DFT results

With HSE06 hybrid DFT, we obtain for Cu$_2$YLa in Fm-3m, cubic a D(E) averaged from about 0.4 eV below to about 0.4 eV above E$_F$ of 0.653 states/eV per atom.